1. the reaction NiH(tmeda)Cl* → Ni(tmeda)Cl* + H* on Al-terminated NiAl(100), tmeda: tetramethylethylenediamine: harmonic transition-state theory on rev-vdW-DF2 (remark: this method missed its lab check on barriers) log10 of the forward rate constant in s⁻¹ (200 °C) 8.5, log10 of the forward rate constant in s⁻¹ (300 °C) 9.4, log10 of the forward rate constant in s⁻¹ (400 °C) 10.0, log10 of the backward rate constant in s⁻¹ (300 °C, per site at unit coverages) 9.8